Simulation summary

Calculations on Cr solute at the fcc Rh Σ5 (001) twist grain boundary (one solute atom per 0.72 nm²) with DFT-PBEsol (remark: only its sign in r2SCAN was checked against measurements) yield a Rice-Wang change in the work of separation per solute atom (negative if embrittling) (solute at its most stable site on either fracture surface) of -0.14 eV.

Calculations on W replacing Sc at the Σ3 (112) symmetric tilt boundary about [11̄0] in Cu3Au-type Al₃Sc (one solute atom per 1.64 nm²) with DFT-r2SCAN (remark: not checked against measurements; the host has moments that may be an artifact; the cut leaves faces that lie above the crystal's plain ones) yield a Rice-Wang change in the work of separation per solute atom (negative if embrittling) (solute left where the cleavage finds it) of 0.96 eV, a change in the work of separation per area (solute left where the cleavage finds it) of 0.09 J/m² and a free-surface segregation energy from a substitutional site in bulk Al3Sc (negative if bound) (solute left where the cleavage finds it) of -0.28 eV.

With DFT-r2SCAN, we obtain for silver atom replacing nickel at the Σ3 [11̄0](111) symmetric tilt grain boundary in NiAl of CsCl type (one solute atom per 0.57 nm²) (remark: not checked against measurements; the fracture surfaces are metastable) a Rice-Wang change in the work of separation per solute atom (negative if embrittling) (solute at its most stable site on either fracture surface) of -1.53 eV, a change in the work of separation per area (solute at its most stable site on either fracture surface) of -0.43 J/m² and a free-surface segregation energy from a substitutional site in bulk NiAl (negative if bound) (solute at its most stable site on either fracture surface) of -1.85 eV.

With DFT-PBEsol, we obtain for interfacial Ge at coincident Ru(0001)/TaN(0001) (WC type, Ta-terminated) (one solute atom per 1.01 nm², matched at 16:13 surface cells, rotated by 13.9°, TaN strained by 2.2% and 2.2%) (remark: the same calculation in r2SCAN missed its lab check; an idealized interface, with no sites tried inside the TaN; the conductor would break within itself first) a Rice-Wang change in the work of separation per solute atom (negative if embrittling) (solute on the Ru fracture surface) of -1.03 eV.

With DFT-r2SCAN, we obtain for Ag at the coincidence heterointerface of Rh(111) on Si-terminated 3C-SiC(111) (one solute atom per 0.75 nm², matched at 4:3 surface cells, rotated by 30°, SiC strained by 0.7% and 0.7%) (remark: this method missed its lab check; an idealized interface, with no sites tried inside the SiC; the conductor would break within itself first) a Rice-Wang change in the work of separation per solute atom (negative if embrittling) (solute on the Rh fracture surface) of -0.72 eV and a change in the work of separation per area (solute on the Rh fracture surface) of -0.15 J/m².

Calculations on Si substituting for Al at the coincidence interface of Al-terminated θ-CuAl2(001) with Ti(0001) (one solute atom per 1.08 nm², matched at 3:15 surface cells, rotated by 15°, Ti strained by 0.1% and -3.6%) with RPBE (remark: the same calculation in r2SCAN missed its lab check; an idealized interface, with no sites tried inside the Ti; the partner has distorted; may depend strongly on the coverage; the interface was relaxed in a higher electronic state; the fracture surfaces are metastable; the conductor would break within itself first) yield a Rice-Wang change in the work of separation per solute atom (negative if embrittling) (solute on the Ti fracture surface) of 0.25 eV.

Calculations on Cu substituting for Mo at the coincidence interface of tetragonal MoSi2(110) with Si-terminated 3C-SiC(111) (one solute atom per 0.71 nm², matched at 4:9 surface cells, rotated by 0.1°, SiC strained by -2% and -2.3%) with DFT-PBEsol (remark: the same calculation in r2SCAN missed its lab check; an idealized interface, with no sites tried inside the SiC) yield a Rice-Wang change in the work of separation per solute atom (negative if embrittling) (solute on the MoSi2 fracture surface) of -1.05 eV.

Calculations on S at the coincidence interface of Ru(0001) with Si-terminated 3C-SiC(111) (one solute atom per 0.76 nm², matched at 4:3 surface cells, rotated by 30°, SiC strained by 1.4% and 1.4%) with RPBE (remark: the same calculation in r2SCAN missed its lab check; an idealized interface, with no sites tried inside the SiC; includes a transfer of charge that parted faces wouldn't have) yield a Rice-Wang change in the work of separation per solute atom (negative if embrittling) (solute on the SiC fracture surface) of -3.20 eV.